We ran PET-MAD-S 1.6 (machine-learned potential) on TiTa₂Nb₃N₆ (space group No. 8) (+6.75% [001]/[010] shear strain) and found that its energy relative to the unstrained structure is 22.48 meV atom⁻¹ and its shear stress is 9.941 GPa. We ran EAM (force field) on TaMoCo₆ (space group No. 187) (biaxially strained by -1.5% in the (0001) plane) and found that its energy relative to the unstrained structure is 6.454 meV atom⁻¹ and its direction-averaged in-plane stress σ_ip (positive for tension) is -5.912 GPa. When stannite-type Cu₂HgGeS₄ (under biaxial strain of +2% in the (001) plane, other dimensions fixed) is calculated with DFT-PBEsol, the energy relative to the unstrained structure is 7.453 meV atom⁻¹ and the direction-averaged in-plane stress σ_ip (positive for tension) is 3.140 GPa. When ordered SrHf₀.₅Zr₀.₅O₃ (space group No. 127) (under biaxial strain of +2.4% in the (001) plane, other dimensions fixed) is calculated with PET-OMAD-S (machine-learned potential), the energy relative to the unstrained structure is 15.44 meV atom⁻¹ and the direction-averaged in-plane stress σ_ip (positive for tension) is 7.227 GPa. We ran SevenNet-0 (machine-learned potential) on alpha-CaAlF₅ (space group No. 15) (+4.5% [001]/[010] shear strain) and found that its energy relative to the unstrained structure is 4.412 meV atom⁻¹ and its shear stress is 2.308 GPa. When Ga₃B₂NP₄ (space group No. 160) (+4.5% [0001]/[112̄0] shear strain) is calculated with DFT-PBEsol, the energy relative to the unstrained structure is 5.897 meV atom⁻¹ and the shear stress is 2.760 GPa. We ran MEAM (force field) on L12 CuPt3 (space group Pm-3m) (+1.2% shear strain between [110] and [001]) and found that its energy relative to the unstrained structure is 0.459 meV atom⁻¹ and its shear stress is 0.852 GPa. When Nb₂WMo₂ (space group No. 139) (-3% axial strain in the [100] direction) is calculated with PET-OMat-S (machine-learned potential), the energy relative to the unstrained structure is 14.73 meV atom⁻¹ and the σ_uniaxial (tensile > 0) is -9.553 GPa. We ran MACE-MPA-0 (machine-learned potential) on Ta₄Mo₂RuCo (space group No. 166) (biaxially strained by +1% in the (0001) plane) and found that its energy relative to the unstrained structure is 4.155 meV atom⁻¹ and its direction-averaged in-plane stress σ_ip (positive for tension) is 4.129 GPa. When InGa₂N₃ (space group No. 8) (biaxially strained by -2% in the (001) plane) is calculated with DFT-PBEsol, the energy relative to the unstrained structure is 9.932 meV atom⁻¹ and the direction-averaged in-plane stress σ_ip (positive for tension) is -6.009 GPa. When ordered Zr₀.₅Ti₀.₅Ge₀.₅Si₁.₅ (space group No. 5) (biaxially strained by -2% in the (001) plane) is calculated with SevenNet-0 (machine-learned potential), the energy relative to the unstrained structure is 10.91 meV atom⁻¹ and the direction-averaged in-plane stress σ_ip (positive for tension) is -5.703 GPa. When tsumoite (BiTe) (biaxially strained by -1% in the (0001) plane) is calculated with GFN1-xTB (tight binding), the energy relative to the unstrained structure is 0.985 meV atom⁻¹ and the direction-averaged in-plane stress σ_ip (positive for tension) is -0.506 GPa. When ordered Hf₀.₅Ti₀.₅Ge (space group No. 51) (under biaxial strain of +3.6% in the (001) plane, other dimensions fixed) is calculated with MACE-MPA-0 (machine-learned potential) (remark: doubtful), the energy relative to the unstrained structure is 44.13 meV atom⁻¹ and the direction-averaged in-plane stress σ_ip (positive for tension) is 9.892 GPa. When ordered Ge₀.₂₅Si₀.₇₅O₂ (space group No. 5) (under biaxial strain of -2.25% in the (001) plane, other dimensions fixed) is calculated with PET-OMat-S+D3(BJ) (machine-learned potential), the energy relative to the unstrained structure is 2.812 meV atom⁻¹ and the direction-averaged in-plane stress σ_ip (positive for tension) is -1.503 GPa. When InCu₇O₄ (space group No. 12) (biaxially strained by +2.25% in the (001) plane) is calculated with MACE-MPA-0 (machine-learned potential), the energy relative to the unstrained structure is 1.978 meV atom⁻¹ and the direction-averaged in-plane stress σ_ip (positive for tension) is 0.963 GPa. When baddeleyite-type HfO₂ (+2% axial strain in the [010] direction) is calculated with PET-OMAD-S (machine-learned potential), the energy relative to the unstrained structure is 3.483 meV atom⁻¹ and the σ_uniaxial (tensile > 0) is 5.223 GPa.